When MnCo [P4/nmm] is calculated with r2SCAN, the volume is 12 Å3/atom.

When GaTaO<sub>3</sub> [R3m] is calculated with r2SCAN, the volume is 13 Å3/atom.

We ran r²SCAN+U on La<sub>4</sub>Cr<sub>4</sub>O<sub>11</sub> [P2/c] and found that its volume is 12 Å3/atom.

We ran PBEsol on Co<sub>2</sub>Ni<sub>6</sub>Cu<sub>2</sub>H<sub>5</sub> [P-3m1] and found that its formation energy is -0.1 eV/atom.

When Mo<sub>3</sub>Ge<sub>2</sub> [I4/mmm] is calculated with r2SCAN, the volume is 15 Å3/atom.

We ran r2SCAN on SrCaS2 [I41/amd] and found that its formation energy is -2.4 eV/atom.

We ran r2SCAN on NaBrF<sub>2</sub> [R-3m] and found that its net magnetic moment μ is 0.0 μ_B/atom.

When Mg5CdO6 [C2/m] is calculated with r2SCAN, the calculated density is 4.56 g/cm3, the E<sub>hull</sub> (compound itself excluded from the hull) is 55 meV atom⁻¹ and the atomisation energy per atom is 4.85 eV/atom.

When Cu<sub>7</sub>PdO<sub>6</sub> [C2/m] is calculated with r²SCAN+U, the calculated density is 6.28 g/cm3.

When ReMnGe<sub>2</sub> [P2<sub>1</sub>] is calculated with r2SCAN, the formation energy is 0.0 eV/atom.

We ran r2SCAN on Rb<sub>6</sub>Ba<sub>4</sub>Ni<sub>5</sub>Ir<sub>5</sub>O<sub>30</sub> [R-3m] and found that its volume is 14 Å3/atom.

When Ho4Ga2AlSi2 [C2/m] is calculated with r2SCAN, the calculated density is 7.65 g/cm3, the E<sub>hull</sub> (compound itself excluded from the hull) is 29 meV atom⁻¹ and the density of states at the Fermi energy is 0.61 per eV per atom.